Computed values

B$_{2}$CaNiRu [C2/c]; r²SCAN, from the optical spectrum; free-carrier plasma frequency ω$_{p}$ 3.38 eV